First-principles data

Rh at the Σ3 (111)[1-10] symmetric tilt grain boundary in fcc Cu, one solute atom per 0.66 nm² by r2SCAN (remark: this method missed its lab check) → impurity segregation energy from substitutional solution in bulk copper, energetically most favourable site (negative if bound) 0.04 eV